a-SiO₂ with a surface OH coverage of 4.1 per nm², tetraisopropoxohafnium adsorbed on a full inhibitor layer of bis(dimethylamino)dimethylsilane (bound by SiMe2(NMe2)2 + H* → SiC4H12N* + C2H7N; 2.1 per nm²), 1.45 nm² cell; transition-state theory on optB88-vdW//r2SCAN+rVV10 (remark: not checked against measurements; one patch of a glass that a learned potential made; the slab has a lower form; with estimated vibrations); Arrhenius activation energy for molecular desorption (250 °C): 1.23 eV; base-10 logarithm of the rate constant for desorption of the intact molecule in s⁻¹ at 150 °C: 7.2; base-10 logarithm of the rate constant for desorption of the intact molecule in s⁻¹ at 250 °C: 10.0; base-10 logarithm of the rate constant for desorption of the intact molecule in s⁻¹ at 350 °C: 11.9